First-principles data

crystal	space group	case	theory	net spin on the atom (in its Voronoi cell) [electrons]
4H-SiC	P63mc	Se on C's site, 4H polytype, charge +1, spin 1/2, on the hexagonal site of C, about Cs symmetry, nucleus: Si with 4 C at 1.88 to 1.90 Å, 2.68 Å from the atom with the most spin	PBEsol on HSE06 geometries	0.048
monoclinic HfO2	P21/c	C on O's site next to Lu on Hf's site, charge +2, spin 1/2, on the O site with 3 Hf at a mean 2.08 Å, about C1 symmetry, nucleus: Hf with 6 O at 2.06 to 2.22 Å and 1 C at 2.30 Å, 2.3 Å from the atom with the most spin	PBEsol on HSE06 geometries	0.099